Simulation summary

[DFT (r2SCAN)] SiAsH (P3m1, No. 156): modulus of rigidity (G) = 16 GPa, E = 38 GPa
[r2SCAN+rVV10] Be3TeSe2 (Cmc21, No. 36): modulus of rigidity (G) = 51 GPa, E = 124 GPa